Simulation summary

Q: What does rev-vdW-DF2//r²SCAN+rVV10 give for the reaction O-SiMe2(NMe2)* + H → O-SiMe2(NMeCH2)* + H2 (hydrogen abstraction by a radical; following O-H* + SiMe2(NMe2)2 → O-SiMe2(NMe2)* + HNMe2; the grafted Si is bonded to one O of the surface) on silanol-terminated SiO2(101) in the α-cristobalite structure, αOH = 4.9 OH/nm² (single silanols only) (1.63 nm² cell) (remark: not checked against measurements)?
A: The adsorption energy before reaction, E(adsorbed) − E(separated) is -0.07 eV, the energy of reaction between isolated reactants and isolated products is -0.51 eV, the energy of reaction from isolated reactants to adsorbed products, before any product desorbs is -0.55 eV and the ΔE_des of the gaseous product is 0.04 eV.

Q: What does r2SCAN give for Cl at the (10-12)[1-210] symmetric tilt boundary in hexagonal close-packed Ru (1.46 solute atoms per nm²) (remark: this method missed its lab check)?
A: The impurity segregation energy at its preferred segregation site, relative to its preferred site in bulk ruthenium (negative if bound) is -1.04 eV.